Simulation summary

Calculations on substitutional Mn in diamond cubic silicon (Fd-3m) (charge +1, spin 1, about Td symmetry, nucleus: Si with 4 Si at 2.36 Å, 7.69 Å from the atom with the most spin, mean of 12 alike) with PBEsol on HSE06 geometries (remark: may be spin-contaminated; the isotropic part lacks core polarization) yield an isotropic ²⁹Si hyperfine parameter A_iso of 0.58 MHz and an anisotropic HF interaction constant b for ²⁹Si (defined by A∥ = a + 2b) of 0.49 MHz.